First-principles data

β-Ga2O3, vacancy-assisted diffusion of substitutional Ge on Ga sites, doubly negative
functional: HSE06
migration barrier Em in the [0 1 0] direction: 3.00 eV
energy at the top of the highest solute-atom jump: 3.00 eV

Cu3TeS3Cl in R3m, #160, (11-20) surface plane, outermost layer half a layer of S, subsurface Cu
functional: r2SCAN
shift of the outer S atoms toward the vacuum, relative to the slab midplane: 0.18 Å

BaYCuSe3 in Cmcm, Y on Ba's site
functional: HSE06
remark: further charges may be stable
(1+/0) CTL above the VBM: 1.74 eV
(1+/0) CTL below the CBM: 0.04 eV

Ta3LiO8 in P21/c, #14, (001) surface plane, outermost layer O, subsurface O, from the bulk band edges
functional: HSE06
ionisation energy: 10.25 eV

Nb13CuO33 in C2/m, #12, substitutional W impurity at the Nb site (W_Nb), 4i Wyckoff site with reduced coordinates (0.07, 0, 0.73)
functional: DD-RSH-CAM
remark: By its imaginary polar vibration the perfect crystal would distort at 0 K, and these numbers are for the undistorted form
(1+/0) CTL above the VBM: 3.02 eV
(1+/0) CTL below the CBM: 0.00 eV

WMoS4 in Cmm2, Re on W's site
functional: r2SCAN+rVV10 with HSE06 band edges
remark: further charges may be stable
zero-phonon energy for hole capture at a centre of charge -1: 1.20 eV
lattice relaxation energy for hole capture by the -1 charge state: 0.17 eV
average phonon energy for hole capture in charge state -1: 25 meV
lower bound to the Huang-Rhys S factor for hole capture at a centre in charge state -1: 6.8
ΔEb (classical, nonradiative hole capture, q = -1): 1.60 eV
vertical emission energy for radiative hole capture by the -1 state: 1.03 eV

NbCuK2S4 in Fddd, #70, (011) surface plane, outermost layer K, subsurface S, from the bulk band edges
functional: r2SCAN+rVV10
E_vac − E_CBM: 2.14 eV

CsNiCl3-type CdCsBr3, vacancy on the Br sublattice (V_Br)
functional: r2SCAN+rVV10 with HSE06 band edges
remark: further charges may be stable
zero-phonon energy for hole capture at a centre of charge -1: 2.84 eV
lattice relaxation energy for hole capture by the -1 charge state: 1.02 eV
average phonon energy for hole capture in charge state -1: 14 meV
lower bound to the Huang-Rhys S factor for hole capture at a centre in charge state -1: 74.4
ΔEb (classical, nonradiative hole capture, q = -1): 0.80 eV
vertical emission energy for radiative hole capture by the -1 state: 1.81 eV